Simulation summary

SnMn2F6 (P-31m) / HSE06 / theoretical band gap: 4.08 eV
CoPdAu2Sn4 (C2/m), -2.4% biaxial strain in the (100) plane / SG4 / N(E) within ~0.2 eV of EF: 0.549 states/eV per atom